Simulation summary

Q: What does ωB97M-V//ωB97X-D3(BJ) give for the gas-phase dissociation Co(C2H4)2⁻ → Co(C2H4)⁻ + C2H4 (remark: not checked against measurements; a ground state's spin is unsure; spin-contaminated)?
A: The E_diss at 0 K is 1.53 eV.

Q: What does ωB97M-V//ωB97X-D3(BJ) give for the gas-phase dissociation CNMe⁻ (in loosely held pieces) → CN⁻ + CH3 (parent molecule: methyl isocyanide) (remark: not checked against measurements; the ion is at best metastable; a dipole-bound anion wouldn't show in this basis)?
A: The E_diss at 0 K is 0.14 eV.

Task: estimate the ωB97M-V//ωB97X-D3(BJ) result for the gas-phase fragmentation [CHFBrI]⁻ (weakly associated fragments) → [CHBrI]⁻ + F (remark: not checked against measurements).
Answer: E_diss at 0 K 4.07 eV

Q: What does ωB97M-V//ωB97X-D3(BJ) give for loss of F⁻ from gaseous ZrOF⁻ to give ZrO (remark: not checked against measurements; a ground state's spin is unsure; spin-contaminated)?
A: The E_diss at 0 K is 4.43 eV.

Task: estimate the ωB97M-V//ωB97X-D3(BJ) result for the gas-phase dissociation Al(CH2tBu)Cl2⁻ → Al(CH2tBu)Cl + Cl⁻ (remark: not checked against measurements).
Answer: E_diss at 0 K 2.31 eV

Q: What does ωB97M-V//ωB97X-D3(BJ) give for the gas-phase dissociation AlMe2(dmae)⁺ → AlMe(dmae) + CH3⁺ (dmae: 2-dimethylaminoethoxo) (remark: not checked against measurements)?
A: The E_diss at 0 K is 5.56 eV.

Task: estimate the ωB97M-V//ωB97X-D3(BJ) result for the gas-phase dissociation GaMeCl2⁺ → GaMeCl⁺ + Cl (remark: not checked against measurements).
Answer: E_diss at 0 K 1.02 eV

Q: What does ωB97M-V//ωB97X-D3(BJ) give for the reaction SnCl2Br⁺(g) → SnCl2(g) + Br⁺(g) (remark: not checked against measurements)?
A: The E_diss at 0 K is 4.45 eV.